DFT results

* the gas-phase dissociative electron attachment e⁻ + LaF2 → LaF + F⁻: B2GP-PLYP-D3(BJ)//ωB97X-D3(BJ) (remark: not checked against measurements) 0 K thermochemical limit for the reaction 3.24 eV
* gas-phase electron-impact dissociative ionization RuF2(CO) + e⁻ → CO⁺ + RuF2 + 2e⁻: B2GP-PLYP-D3(BJ)//ωB97X-D3(BJ) (remark: not checked against measurements) 0 K thermochemical limit for the reaction 15.08 eV
* gas-phase dissociative ionization e⁻ + TiCp2Cl2 → TiCpCl2⁺ + Cp + 2 e⁻: B2GP-PLYP-D3(BJ)//ωB97X-D3(BJ) (remark: not checked against measurements) 0 K thermochemical limit for the reaction 10.35 eV
* gas-phase dissociative ionization e⁻ + GaMe(tBu) → Ga(tBu) + CH3⁺ + 2 e⁻: PBE0-D3(BJ)//ωB97X-D3(BJ) (remark: not checked against measurements) 0 K thermochemical limit for the reaction 11.50 eV
* gas-phase electron-impact dissociative ionization BCl(PH3) + e⁻ → PH3⁺ + BCl + 2e⁻: PBE0-D3(BJ)//ωB97X-D3(BJ) (remark: not checked against measurements; a ground state's spin is unsure; the neutral has a lower form) 0 K thermochemical limit for the reaction 9.82 eV
* the gas-phase ion-pair formation e⁻ + SiH3(NsBu2) → SiH3⁻ + NsBu2⁺ (rearranged) + e⁻: B2GP-PLYP-D3(BJ)//ωB97X-D3(BJ) (remark: not checked against measurements) 0 K thermochemical limit for the reaction 6.94 eV
* electron-attachment-induced cleavage of vapor-phase MnBr(CO)2 into neutral Mn(CO)2 and the atomic bromine anion: CCSD(T)//ωB97X-D3(BJ) (remark: not checked against measurements; spin-contaminated) 0 K thermochemical limit for the reaction 0.45 eV
* the gas-phase dissociative ionization e⁻ + GaMe2(Me-amd) → GaMe(Me-amd)⁺ + CH3 + 2 e⁻, Me-amd: N,N'-dimethylacetamidinato: r²SCAN-D4//ωB97X-D3(BJ) (remark: not checked against measurements) 0 K thermochemical limit for the reaction 8.29 eV
* gas-phase DEA channel Al(OAc) + e⁻ → Al⁻ + OAc: ωB97M-V//ωB97X-D3(BJ) (remark: not checked against measurements) 0 K thermochemical limit for the reaction 5.19 eV
* gas-phase ion-pair formation e⁻ + IrMeCl3 → IrCl3⁻ + CH3⁺ + e⁻: B2GP-PLYP-D3(BJ)//ωB97X-D3(BJ) (remark: not checked against measurements; a ground state's spin is unsure) 0 K thermochemical limit for the reaction 8.76 eV
* gas-phase dissociative ionization e⁻ + ZrCl(OMe)3 → Zr(OMe)3⁺ + Cl + 2 e⁻: B2GP-PLYP-D3(BJ)//ωB97X-D3(BJ) (remark: not checked against measurements) 0 K thermochemical limit for the reaction 11.04 eV
* gas-phase dissociative ionization e⁻ + SnCpMe3 → SnCpMe2⁺ + CH3 + 2 e⁻: r²SCAN-D4//ωB97X-D3(BJ) (remark: not checked against measurements) 0 K thermochemical limit for the reaction 8.54 eV
* gas-phase dissociative electron attachment e⁻ + InH3(NHMe2) → InH3⁻ + HNMe2: r²SCAN-D4//ωB97X-D3(BJ) (remark: not checked against measurements) 0 K thermochemical limit for the reaction 0.26 eV
* gas-phase dissociative electron attachment e⁻ + SnH(NMe2) → SnH⁻ + NMe2: r²SCAN-D4//ωB97X-D3(BJ) (remark: not checked against measurements) 0 K thermochemical limit for the reaction 1.23 eV
* gas-phase dissociative electron attachment e⁻ + Ga(O)Me → GaO⁻ + CH3: ωB97M-V//ωB97X-D3(BJ) (remark: not checked against measurements) 0 K thermochemical limit for the reaction 0.36 eV
* the gas-phase dissociative electron attachment e⁻ + CF3COF → CF3CO⁻ + F, parent molecule: trifluoroacetyl fluoride: CCSD(T)//ωB97X-D3(BJ) (remark: not checked against measurements) 0 K thermochemical limit for the reaction 3.48 eV
* gas-phase dissociative electron attachment e⁻ + AlCl2(OiPr) → AlCl2⁻ + OiPr: B2GP-PLYP-D3(BJ)//ωB97X-D3(BJ) (remark: not checked against measurements) 0 K thermochemical limit for the reaction 2.69 eV
* electron-attachment-induced cleavage of vapor-phase ReO3(OH) into neutral ReO2(OH) and the atomic oxygen anion: PBE0-D3(BJ)//ωB97X-D3(BJ) (remark: not checked against measurements) 0 K thermochemical limit for the reaction 4.53 eV
* reaction CrOBr3(g) + e⁻ → CrBr3⁻(g) + O(g): ωB97M-V//ωB97X-D3(BJ) (remark: not checked against measurements; unsure, as CCSD(T) disagrees) 0 K thermochemical limit for the reaction -0.44 eV
* gas-phase dissociative electron attachment e⁻ + SiMe3(SMe) → SiMe3⁻ + SMe: CCSD(T)//ωB97X-D3(BJ) (remark: not checked against measurements) 0 K thermochemical limit for the reaction 2.96 eV
* gas-phase ion-pair formation e⁻ + ZrCp(OH) → Zr(OH)⁺ + Cp⁻ + e⁻: CCSD(T)//ωB97X-D3(BJ) (remark: not checked against measurements) 0 K thermochemical limit for the reaction 9.08 eV
* the gas-phase dissociative electron attachment e⁻ + SiH(NEt2) → Si(NEt2) + H⁻: B2GP-PLYP-D3(BJ)//ωB97X-D3(BJ) (remark: not checked against measurements) 0 K thermochemical limit for the reaction 2.62 eV
* the gas-phase dissociative ionization e⁻ + P(NH2)3 → P(NH2)2 + NH2⁺ + 2 e⁻: CCSD(T)//ωB97X-D3(BJ) (remark: not checked against measurements) 0 K thermochemical limit for the reaction 14.63 eV
* the gas-phase dissociative ionization e⁻ + SiClI3 → SiI3 + Cl⁺ + 2 e⁻: r²SCAN-D4//ωB97X-D3(BJ) (remark: not checked against measurements) 0 K thermochemical limit for the reaction 17.17 eV
* gas-phase dissociative ionization e⁻ + NMe2Pr → CH3NCH2CH2CH3 + CH3⁺ + 2 e⁻, parent molecule: N,N-dimethylpropylamine: r²SCAN-D4//ωB97X-D3(BJ) 0 K thermochemical limit for the reaction 13.00 eV
* the gas-phase dissociative ionization e⁻ + MoHCl3 → MoHCl2⁺ + Cl + 2 e⁻: r²SCAN-D4//ωB97X-D3(BJ) (remark: not checked against measurements) 0 K thermochemical limit for the reaction 12.71 eV
* gas-phase ion-pair formation e⁻ + SnH(NMe2) → SnH⁺ + NMe2⁻ + e⁻: CCSD(T)//ωB97X-D3(BJ) (remark: not checked against measurements) 0 K thermochemical limit for the reaction 9.58 eV
* gas-phase ion-pair formation e⁻ + Sc(vinyl)Cl2 → Sc(vinyl)Cl⁺ + Cl⁻ + e⁻: r²SCAN-D4//ωB97X-D3(BJ) (remark: not checked against measurements) 0 K thermochemical limit for the reaction 7.98 eV
* the gas-phase dissociative electron attachment e⁻ + Ta(NEtMe) → Ta⁻ + NEtMe: CCSD(T)//ωB97X-D3(BJ) (remark: not checked against measurements; an atom's spin-orbit lowering may be too small) 0 K thermochemical limit for the reaction 3.56 eV
* gas-phase ion-pair formation e⁻ + SnH3(NHMe) → SnH2(NHMe)⁺ + H⁻ + e⁻: ωB97M-V//ωB97X-D3(BJ) (remark: not checked against measurements) 0 K thermochemical limit for the reaction 9.02 eV
* the gas-phase dissociative electron attachment e⁻ + phenol → Ph⁻ + OH: PBE0-D3(BJ)//ωB97X-D3(BJ) (remark: not checked against measurements) 0 K thermochemical limit for the reaction 3.76 eV
* the gas-phase dissociative ionization e⁻ + HfCl(OH) → Hf(OH) + Cl⁺ + 2 e⁻: B2GP-PLYP-D3(BJ)//ωB97X-D3(BJ) (remark: not checked against measurements; the spin-orbit correction may lower a closed shell slightly too much) 0 K thermochemical limit for the reaction 18.13 eV